Calculated properties

crystal, space group, case, method, remark, highest-frequency Γ mode without LO–TO splitting [cm^-1]
orthorhombic intermetallic Ta2NbAl9, "Fmmm, No. 69", -, MACE-MPA-0 (machine-learned potential), without LO-TO splitting, 379
tetragonal intermetallic BaMg4Ga2Pb, "P4/mmm, No. 123", -, PET-OMAD-S (machine-learned potential), without LO-TO splitting, 226
tetragonal ZnAl2HfN4 (zinc aluminum hafnium nitride), "I-42m, No. 121", -, BEEF-vdW, without LO-TO splitting, 734
tetragonal Sr4SbBiO, "I4mm, No. 107", lattice parameters set to Ba4SbBiO values, HSE06, without LO-TO splitting, 302
orthorhombic intermetallic W2PtIr, "Amm2, No. 38", -, PBEsol, without LO-TO splitting, 213
tetragonal LaNi2As2 (lanthanum nickel arsenide), "I4/mmm, No. 139", (001)-plane biaxial strain: +1.5%, HSEsol, without LO-TO splitting, 236
trigonal intermetallic NiRu3Cu8, "P-3m1, No. 164", -, PBEsol, without LO-TO splitting, 266
tetragonal ordered MgS0.2Se0.8, "I4/mmm, No. 139", -, PBEsol, without LO-TO splitting, 316